Computed values

According to HSE06 on r2SCAN geometries, an O atom (bonded to 1 In, 1 Ga and 1 Zn; 2.71 Å from the defect) at interstitial H (charge +1; as a hydroxyl; nearest metals Ga at 2.4 Å, In at 2.6 Å, In at 2.8 Å, Zn at 2.9 Å and Ga at 3.1 Å) in non-crystalline InGaZnO$_4$ formed by cooling at 270 kelvin per picosecond (remark: such values missed their lab check; a learned potential made the glass) has an electric quadrupole coupling constant C_Q of the O-17 nucleus of 6.06 MHz.